Task: estimate the optB88-vdW//rev-vdW-DF2 result for the reaction Ru(dmbd)(CO)3* + O* → Ru(CH3C(CH2)C(CH2)CH2)(CO)3* + OH* on Ru(10-15) (dmbd: 2,3-dimethylbutadiene) (remark: this method puts whole depositions too far uphill).
Answer: reaction energy at infinite separation of the adsorbed species -0.51 eV

Q: What does RPBE//rev-vdW-DF2 give for an adlayer of CHC on Co(0001) (0.85 nm² cell) (remark: not checked against measurements; the surface itself rearranges)?
A: The adsorbate formation energy averaged over the layer, 9.4 nm⁻², with chemical potentials set by CH4(g) and H2(g) is 4.18 eV.

Q: What does HSE06 give for the point defect Mo_{Al} in monoclinic InAl7N8 (space group Cm) (ordered-alloy cell, site 4b, N coordination number 4, mean interatomic distance to these N atoms 1.90 Å) (remark: less sure for a partly filled d or f shell; the host's gap may be too narrow)?
A: The ε(0/−) − E_v is 4.11 eV and the E_c − ε(0/−) is 0.44 eV.

Task: estimate the PBE0-D3(BJ)//ωB97X-D3(BJ) result for the gas-phase dissociative electron attachment e⁻ + Htriaz → triaz⁻ + H (parent molecule: 1,3-diisopropyltriazene, triaz: the neutral radical of the 1,3-diisopropyltriazenido ligand) (remark: not checked against measurements).
Answer: thermodynamic threshold (T = 0 K) 2.01 eV